Computed values

(2×1)-reconstructed Si(100) carrying one Br on every dimer atom, etch step (*Si)2SiBr2 + HBr(g) → (*Si)SiBr3 + *SiH (HBr breaking the Si-Si back bond; once the site has reacted with 1 Br2), cell area 1.18 nm² / r²SCAN+rVV10 (remark: not checked against measurements; includes the strain of a crowded layer; one ligand starts as a bridge to another atom; other bonds change too) / ΔE from the separated reactants to the product: 0.39 eV / lowest reaction energy found among the sites, separated reactants to product: -0.40 eV